Calculated properties

Task: estimate the r2SCAN meta-GGA result for Pb2LaTaO6 (space group R-3).
Answer: computed smallest direct gap 3.253 eV

Q: What does SOGGA give for NiB2O4 (space group C2/c) (spins parallel)?
A: The net magnetization is 0.29 μB/atom.